Computed values

1. BAlSb2 (P3m1): GGA-PBEsol ρ_calc 5.033 g/cm^3, nearest-neighbor distance averaged over all atoms 2.403 Å, a-axis length 4.000 Å, unit-cell edge length c 20.09 Å, average nearest-neighbor distance at the 4-coordinate B site 2.373 Å
2. O1-NiO₂: PBE+D3(BJ) ρ_calc 4.990 g/cm^3, nearest-neighbor distance averaged over all atoms 1.881 Å, a-axis length 2.818 Å, unit-cell edge length c 4.388 Å, shortest distance between nickel and a neighbouring atom 1.881 Å